DFT results

PBEsol run on adsorbed Mo monomer on a pseudomorphic Nb double layer on Ta(110) (remark: not checked against measurements; the added element's arrangement is assumed) finished: Ea for hopping along the fast-diffusion direction = 0.394 eV